r2SCAN predicts that ZnCo4S8 (F-43m) has a density of 4.35 g/cm³.
r2SCAN gives BaPdF6 (#148) (remark: elastically unstable) a density of 4.73 g/cm³.
r2SCAN predicts that Ag3AsS3 (#161) has a density of 5.41 g/cm³. Measurements on Ag3AsS3 (R3c) find a density of 5.6 g/cm³.
r2SCAN predicts that La3Cu2Ga (Cmmm) has a density of 6.76 g/cm³.